crystal & symmetry & system & method & remark & product ρλ of resistivity and mean free path (constant mean free path, along a) [×10⁻¹⁶ Ω m²] & product ρλ of resistivity and mean free path (constant mean free path, along c) [×10⁻¹⁶ Ω m²] & product ρλ of resistivity and mean free path (constant mean free path, from the conductivity's mean over directions) [×10⁻¹⁶ Ω m²] \\
\hline
Cu2Sc & No. 139 & r2SCAN structure & DFT-HSE06 & - & 13.6 & 15.5 & 14.1 \\
Nb3S4 & P63/m & r2SCAN structure & DFT-PBEsol & - & 84.6 & 17.4 & 37.0 \\
SnSrP & No. 129 & r2SCAN structure & r2SCAN + SOC & without dispersion, so weakly bound layers or chains may lie too far apart & 20.7 & 78.4 & 27.5 \\
Rh2CaP2 & No. 139 & r2SCAN structure & DFT-HSE06 & - & 28.2 & 17.6 & 23.5 \\